First-principles data

DFT-LDA gives a neutral silicon monovacancy (V_Si) (site 1 of 4) in SnSi2 in P2/m (24-atom cell, Sn-rich) (remark: doubtful: it includes the strain energy of another functional's geometry) a defect formation energy of 1.79 eV.
r2SCAN meta-GGA predicts that AuZn2Ga in P4/mmm has a lattice parameter along the a axis of 3.508 angstrom, a lattice parameter c of 5.180 angstrom, a density of 10.36 g/cm^3, an average nearest-neighbour interatomic distance of 2.587 angstrom and a shortest interatomic contact of 2.584 angstrom.
DFT (PBEsol) predicts that the (101) surface of CaY4Rh5 in P4/mmm (10.0 Å film) has a surface energy σ of 1.86 J/m2.
DFT (PBEsol) gives a neutral Au vacancy in La2Rh3Au in R-3m (24-atom cell, from the pure elements) a defect formation energy of 2.45 eV.